Q³ α-cristobalite SiO₂(101) surface (4.9 SiOH nm⁻²), band of the O-H stretch of weakly hydrogen-bonded OH bonded to Si (the higher in wavenumber of 2 such; one mode per cell) at the reacting site after the step Hf-O-H* + AlMe3 → Hf-O-AlMe2* + CH4 (earlier: HfCl4 binds at O-H and loses Cl as HCl, then H2O replaces the grafted group's Cl with OH, releasing HCl (three times)), supercell cross-section 1.6 nm² by rev-vdW-DF2 (remark: not checked against measurements; the product may have lower forms) => surface-normal component of the infrared intensity per cell 14 km/mol